DFT results

ZnCuPt<sub>2</sub>(101) surface in P4/mmm, #123; r²SCAN; WF: 4.91 eV
Cu<sub>7</sub>Sc<sub>2</sub>Sr in R-3m, #166; r²SCAN; formation energy: -0.08 eV/atom
ZrHf(101) surface in Pmma, #51; r2SCAN+rVV10; surface energy: 2.19 J/m2
Th4Rh4PbSn in P4/m; r²SCAN; formation energy: -0.93 eV/atom
MoHf<sub>2</sub>B<sub>6</sub> in P6/mmm, #191; GGA-PBEsol; formation energy: -0.82 eV/atom
ReP<sub>2</sub>(101) surface in Pnnm, #58; r²SCAN; WF: 5.13 eV
Hf<sub>2</sub>S in P-3m1, #164; r²SCAN; formation energy: -1.14 eV/atom
Si: the Si(001) surface with 2 Sn and 2 H added, structure a123ba; our DFT code (PBEsol); energy relative to the starting structure: -0.65 eV
K2WO4 in C2/m; r²SCAN; formation energy: -2.37 eV/atom; vs experiment: formation enthalpy = -1581.6 kJ/mol (monoclinic, 298 K)
Ir<sub>2</sub>KB<sub>2</sub>H in I4mm, #107; r²SCAN; formation energy: -0.38 eV/atom
VCrCuO<sub>7</sub> in P1, #1; r2SCAN+U; formation energy: -1.51 eV/atom
H|Ge1Si1|H at +1% strain with 15×10¹² electrons per cm²; Quantum ESPRESSO (PBE, charged gate); Stark shift ΔE<sub>g</sub>: 21 meV